Calculated properties

PET-OMAD-S (machine-learned potential) run on chalcopyrite BeGeAs2 finished: elastic constant C44 = 59.67 GPa, Poisson's ratio (Hill average) = 0.225, longitudinal speed of sound in a polycrystal = 5.190 km/s, transverse speed of sound in a polycrystal = 3.092 km/s, elastic Debye temperature = 377.9 K
PET-OMat-S (machine-learned potential) run on VNbMo4 (P-3m1) finished: elastic constant C44 = 97.61 GPa, Poisson's ratio (Hill average) = 0.341, longitudinal speed of sound in a polycrystal = 6.017 km/s, transverse speed of sound in a polycrystal = 2.957 km/s, elastic Debye temperature = 394.3 K
EAM (force field) run on Ta4W2Mo3 (P-3m1) finished: elastic constant C44 = 93.91 GPa, Poisson's ratio (Hill average) = 0.312, longitudinal speed of sound in a polycrystal = 4.889 km/s, transverse speed of sound in a polycrystal = 2.555 km/s, elastic Debye temperature = 333.3 K
PET-OMat-S (machine-learned potential) run on Ba4Zn3AgGe4 (I-42m) finished: elastic constant C44 = 13.81 GPa, Poisson's ratio (Hill average) = 0.267, longitudinal speed of sound in a polycrystal = 3.185 km/s, transverse speed of sound in a polycrystal = 1.795 km/s, elastic Debye temperature = 196.6 K
MACE-MPA-0 (machine-learned potential) run on WMoVCrC2 (P4mm) finished: elastic constant C44 = 122.4 GPa, Poisson's ratio (Hill average) = 0.320, longitudinal speed of sound in a polycrystal = 7.378 km/s, transverse speed of sound in a polycrystal = 3.793 km/s, elastic Debye temperature = 567.2 K
PET-OMat-S (machine-learned potential) run on NiGaSb (R-3m) finished: elastic constant C44 = 26.14 GPa, Poisson's ratio (Hill average) = 0.387, longitudinal speed of sound in a polycrystal = 3.952 km/s, transverse speed of sound in a polycrystal = 1.694 km/s, elastic Debye temperature = 215.8 K
SevenNet-0+D3(BJ) (machine-learned potential) run on Ga2SnI6 (R3) finished: elastic constant C44 = 4.89 GPa, Poisson's ratio (Hill average) = 0.327
PET-MAD-S 1.6 (machine-learned potential) run on Cs2SrSnTe4 (I-42m) finished: elastic constant C44 = 4.10 GPa, Poisson's ratio (Hill average) = 0.328, longitudinal speed of sound in a polycrystal = 2.180 km/s, transverse speed of sound in a polycrystal = 1.104 km/s, elastic Debye temperature = 105.1 K
PET-OMat-S (machine-learned potential) run on LaIrCu (P-6m2) finished: elastic constant C44 = 22.76 GPa, Poisson's ratio (Hill average) = 0.406, longitudinal speed of sound in a polycrystal = 3.380 km/s, transverse speed of sound in a polycrystal = 1.346 km/s, elastic Debye temperature = 164.0 K
PET-MAD-S 1.6 (machine-learned potential) run on BaSrMo2O8 (I-4m2) finished: elastic constant C44 = 17.31 GPa, Poisson's ratio (Hill average) = 0.338, longitudinal speed of sound in a polycrystal = 4.661 km/s, transverse speed of sound in a polycrystal = 2.305 km/s, elastic Debye temperature = 294.2 K
EAM (force field) run on Au5Ni (P4/mmm) finished: elastic constant C44 = 48.09 GPa, Poisson's ratio (Hill average) = 0.408, longitudinal speed of sound in a polycrystal = 3.349 km/s, transverse speed of sound in a polycrystal = 1.320 km/s, elastic Debye temperature = 176.7 K
MACE-MPA-0 (machine-learned potential) run on CaMg2Pd3 (P4/mmm) finished: elastic constant C44 = 37.78 GPa, Poisson's ratio (Hill average) = 0.339, longitudinal speed of sound in a polycrystal = 4.106 km/s, transverse speed of sound in a polycrystal = 2.029 km/s, elastic Debye temperature = 258.9 K
MACE-MPA-0 (machine-learned potential) run on CdZnSn2As4 (I-4) finished: elastic constant C44 = 25.70 GPa, Poisson's ratio (Hill average) = 0.343, longitudinal speed of sound in a polycrystal = 3.854 km/s, transverse speed of sound in a polycrystal = 1.884 km/s, elastic Debye temperature = 208.0 K
PET-OMat-S (machine-learned potential) run on SrRu3Ga2 (P6/mmm) finished: elastic constant C44 = 67.71 GPa, Poisson's ratio (Hill average) = 0.339, longitudinal speed of sound in a polycrystal = 4.803 km/s, transverse speed of sound in a polycrystal = 2.373 km/s, elastic Debye temperature = 302.5 K
MACE-MPA-0 (machine-learned potential) run on Sr2AuP (R-3m) finished: elastic constant C44 = 18.48 GPa, Poisson's ratio (Hill average) = 0.301, longitudinal speed of sound in a polycrystal = 3.296 km/s, transverse speed of sound in a polycrystal = 1.760 km/s, elastic Debye temperature = 184.9 K
HSE06 run on RhCuAl2 (Fm-3m) finished: elastic constant C44 = 104.2 GPa, Poisson's ratio (Hill average) = 0.342